Simulation summary

HSE06 predicts that Hg at the Ge position in rutile germanium dioxide (charge -1, spin 1/2, about D2h symmetry, nucleus: Ge with 6 O at 1.86 to 1.91 Å, 5.77 Å from the atom with the most spin, mean of 2 alike) (remark: the sign means little, as η is near 1) has a CQ(⁷³Ge) of -20.1 MHz and a quadrupolar asymmetry parameter ηQ of 0.93.